In2Ga2Te3Se (space group Fmm2) by PET-OMAD-S (machine-learned potential) → cell volume per atom 27.6 Å^3/atom
monoclinic MoS2Se2W (space group Cm), sheet, 2-layer by PBE+D3(BJ) (remark: doubtful) → EA 3.50 eV
tetragonal chromium(III) nitride (CrN) (space group I4/mmm), neutral chromium vacancy, Cr-rich limit, 32-atom supercell by MACE-MPA-0 (machine-learned potential) → energy of formation 0.42 eV
TiSi2 (space group Immm), (010) surface, 11.9 Å film by RPBE → density of states at the Fermi energy 0.437 states/eV per atom
CuZr2 (space group I4/mmm) by DFT (LDA) → average DOS within approximately ±0.2 eV of the Fermi level 0.650 states/eV per atom, Fermi velocity averaged over the Fermi surface 3.930 10⁵ m/s
BrGe2P, sheet by DFT (PBEsol) → EA 4.41 eV
InGaP2 (space group P3m1), (11-20) surface, 4.0 Å film by HSE06@PBE → ionization potential 6.14 eV
zirconium (Zr), (10-11) film, ≈10 Å thick, Zr → Y substitution at the outermost Zr sites by revPBE → average DOS within approximately ±0.2 eV of the Fermi level 1.326 states/eV per atom
Mo2STe3 (space group P3m1), neutral Te interstitial, 24-atom cell by SCAN → calculated occupied-unoccupied gap 0.000 eV
monoclinic O3ScY (space group Cm) by r2SCAN+D3(BJ) (remark: doubtful: it includes the strain energy of another functional's geometry) → formation energy per atom -3.77 eV atom⁻¹
orthorhombic digallium tetrachloride (GaCl2) (space group Pnna), (001) surface, d_slab = 14.2 Å by DFT (PBE) → EA 3.30 eV
hexagonal Pt2Si3(0001) (space group P63/mmc), d_slab = 18.1 Å by rev-vdW-DF2 (remark: doubtful: it includes the strain energy of another functional's geometry) → surface energy γ 1.34 J/m^2